Ba6Sb2PBr3 in C2/m, No. 12 by r2SCAN+rVV10 -> mean Bader charge (Ba) 1.36 e, mean Bader charge (Sb) -1.83 e, mean Bader charge (P) -1.91 e, mean Bader charge (Br) -0.86 e
Sr2IrPtAl4 in Amm2 by DFT-r2SCAN -> mean Bader charge (Sr) 1.36 e, mean Bader charge (Ir) -4.25 e, mean Bader charge (Pt) -3.79 e, mean Bader charge (Al) 1.33 e
CoLaGe in P4/nmm, No. 129 by DFT-r2SCAN -> mean Bader charge (La) 1.29 e, mean Bader charge (Co) -0.27 e, mean Bader charge (Ge) -1.02 e
CaLaMg in P4/nmm by DFT-r2SCAN -> mean Bader charge (Ca) 1.04 e, mean Bader charge (La) 0.33 e, mean Bader charge (Mg) -1.37 e
AuCsAsS3 in C2/m, No. 12 by r2SCAN+rVV10 -> mean Bader charge (Cs) 0.83 e, mean Bader charge (Au) 0.11 e, mean Bader charge (As) 0.91 e, mean Bader charge (S) -0.62 e
NbV2In in P4/mmm by DFT-r2SCAN -> mean Bader charge (Nb) -0.03 e, mean Bader charge (V) 0.32 e, mean Bader charge (In) -0.61 e
Sn4Pd6Ca in P-6m2, No. 187 by DFT-r2SCAN -> mean Bader charge (Ca) 1.42 e, mean Bader charge (Pd) -0.53 e, mean Bader charge (Sn) 0.44 e
Sr2SiSe2S2 in P21/m by r2SCAN+rVV10 -> mean Bader charge (Sr) 1.56 e, mean Bader charge (Si) 2.50 e, mean Bader charge (Se) -1.35 e, mean Bader charge (S) -1.45 e
PtPdBa in Imma, No. 74 by DFT-r2SCAN -> mean Bader charge (Ba) 1.21 e, mean Bader charge (Pd) -0.43 e, mean Bader charge (Pt) -0.78 e
SnCoY in P-62m, No. 189 by DFT-r2SCAN -> mean Bader charge (Y) 1.57 e, mean Bader charge (Co) -0.94 e, mean Bader charge (Sn) -0.63 e
C9H6Cl4N4O2 in P-1 by r2SCAN+rVV10 -> mean Bader charge (C) 0.65 e, mean Bader charge (H) 0.43 e, mean Bader charge (O) -1.20 e, mean Bader charge (N) -1.32 e, mean Bader charge (Cl) -0.20 e
Cs2Pb2Ti2O7 in P-3m1 by DFT-r2SCAN -> mean Bader charge (Cs) 0.87 e, mean Bader charge (Pb) 1.25 e, mean Bader charge (Ti) 2.22 e, mean Bader charge (O) -1.24 e